Computed values

Task: estimate the DFT-HSE06 result for BaSrW2O8 in I-4 (remark: doubtful: it includes the strain energy of another functional's geometry).
Answer: mixing energy relative to BaWO4 and SrWO4 in the I41/a structure 8.938 meV atom⁻¹